First-principles data

Fe3Sc5O12 (P-6m2) by r2SCAN => formation energy -3.0 eV/atom
Sc$_2$TaS$_5$ (P$\bar{1}$, No. 2) by r²SCAN+rVV10 => formation energy -1.8 eV/atom
RbNaCoMnSe3 (P21/c) by r2SCAN => formation energy -1.0 eV/atom
In$_2$UO$_6$ (P321, No. 150) by r²SCAN+rVV10 => formation energy -2.5 eV/atom
chalcopyrite ZnGeSb2 (I-42d) by r²SCAN+D4 => formation energy 0.0 eV/atom
ThSe2 (Pnma) by r²SCAN+rVV10 => formation energy -2.0 eV/atom
YFe3Co2 (P6/mmm) by r²SCAN+rVV10 => formation energy -0.1 eV/atom
CsSr$_4$YAs$_4$ (Cm, No. 8), without spin polarization by r2SCAN => formation energy -1.2 eV/atom
MoSb (Pnma, No. 62) by r²SCAN+rVV10 => formation energy 0.1 eV/atom
In2B3 (C2/m) by r2SCAN => formation energy 0.0 eV/atom
ScAg$_3$GaBi$_3$ (Pm, No. 6) by r²SCAN+rVV10 => formation energy -0.2 eV/atom
Cr$_6$C (P4/mmm, No. 123) by r2SCAN => formation energy 0.1 eV/atom